Calculated properties

Compound  Space group  Method  Remark  Enthalpy of formation [eV per atom]
Al$_2$Nb$_3$ZrC$_2$  P3m1  r2SCAN+rVV10  -  -0.7
PdMg$_3$  P6$_3$/mmc  r2SCAN+SOC  doubtful: it includes the strain energy of another functional's geometry  -0.4
GaAlTi$_6$C  F$\bar{4}$3m  DFT (r2SCAN)  -  -0.5
Zn$_2$AgLa  Pnma  DFT (r2SCAN)  -  -0.3
Ti$_4$C$_2$AsP  P$\bar{6}$m2  r2SCAN+SOC  -  -1.1
K2TlInAu4I8  P222  WC  -  -0.7
Mn$_2$FeV$_3$Ge$_2$N$_2$  Fmm2  SevenNet-0 (machine-learned potential)  -  -0.5
InAuAgBSe$_4$  I$\bar{4}$  DFT (r2SCAN)  -  -0.3
V$_8$Ta$_3$Hf  P3m1  DFT (LDA)  doubtful: it includes the strain energy of another functional's geometry  -0.1
Al12Si  Im-3  DFT (r2SCAN)  -  0.1
TiHfSr$_2$Ba$_2$S$_8$  Amm2  vdW-DF-cx  doubtful: it includes the strain energy of another functional's geometry  -2.1
Bi$_4$Y$_5$Se  I4/m  vdW-DF-cx  doubtful: it includes the strain energy of another functional's geometry  -1.2
CuAu$_2$Sc$_3$  P4/mmm  hybrid DFT (HSE06)  doubtful: it includes the strain energy of another functional's geometry  -0.7
Ag$_2$ZnMgCs$_2$S$_4$  C222  SCAN  doubtful: it includes the strain energy of another functional's geometry  -1.1
Mn$_4$Ni$_3$Co  Im$\bar{3}$m  DFT (r2SCAN)  -  -0.3
AlIr$_6$Nb$_2$Si$_3$  I4mm  DFT (r2SCAN)  -  -0.7